α-cristobalite SiO₂ (101) with silanol number αOH = 4.9 nm⁻² (single silanols), C atom (in C2H6GaO3; bonded to 3 H and Ga) of the adsorbed product of the step O-GaMe2* + O3 → O-GaMe(CH2-OOOH)* (earlier: GaMe3 binds at O-H and loses Me as CH4), at a coverage of 0.61/nm²; HSE06 ΔSCF on r²SCAN+rVV10 geometries (remark: not checked against measurements; the product may have lower forms); core-level C 1s binding-energy shift (relative to C bonded to 3 H and Ga in gaseous GaMe3): -0.13 eV
hydroxylated monoclinic HfO2(-111), with 2.3 terminal OH and 2.3 bridging OH per nm², C atom (bonded to 3 H and C) of intact adsorbed BuPO3H2, coverage 0.76 per nm²; r²SCAN ΔSCF on r²SCAN+rVV10 geometries (remark: not checked against measurements; at best metastable, as a reacted form is lower); core-level C 1s binding-energy shift (relative to C bonded to 3 H and C in gaseous BuPO3H2): -0.93 eV; initial-state part of the C 1s shift (relative to C bonded to 3 H and C in gaseous BuPO3H2): 0.15 eV; final-state (screening) part of the C 1s shift (relative to C bonded to 3 H and C in gaseous BuPO3H2): -1.08 eV
Ru(0001) surface with a 1/4 ML p(2×2) oxygen adlayer in hcp hollow sites, C atom (bonded to 3 H and Si; C-Si 1.87 Å) of intact adsorbed SiMe3(NMe2), at a coverage of 0.99/nm²; r²SCAN ΔSCF on r²SCAN+rVV10 geometries (remark: not checked against measurements); core-level C 1s binding-energy shift (relative to C bonded to 3 H and Si in gaseous SiMe3(NMe2), after adding the adsorbate-free surface's work function): -0.71 eV; initial-state part of the C 1s shift (relative to C bonded to 3 H and Si in gaseous SiMe3(NMe2), after adding the adsorbate-free surface's work function): 1.79 eV; final-state (screening) part of the C 1s shift (relative to C bonded to 3 H and Si in gaseous SiMe3(NMe2), after adding the adsorbate-free surface's work function): -2.50 eV
Mo(110) with half a monolayer of O adsorbed at three-fold hollows in a (2×1) pattern, C atom (in C6H16NSi; bonded to 3 H and C; one of 4 alike) of reacted SiH3(NiPr2) (split into C6H16NSi (on O) and H (on Mo)), at a coverage of 0.89/nm²; RPBE ΔSCF on r²SCAN+rVV10 geometries (remark: not checked against measurements; other products may be lower; the hole is probably overscreened in this small cell); core-level C 1s binding-energy shift (relative to C bonded to 3 H and C in gaseous SiH3(NiPr2), after adding the adsorbate-free surface's work function): -0.02 eV
hydrogen-passivated Si(100)-2×1 surface with a single H on every dimer atom, C atom (in C3H9HfO3; bonded to 3 H and O; one of 3 alike) of the adsorbed product of the step Si-H* + Hf(OMe)4 → Si-Hf(OMe)3* + MeOH, at a coverage of 0.85/nm²; PBEsol ΔSCF on r²SCAN+rVV10 geometries (remark: not checked against measurements; the product may have lower forms); core-level C 1s binding-energy shift (relative to C bonded to 3 H and O in gaseous Hf(OMe)4): -0.41 eV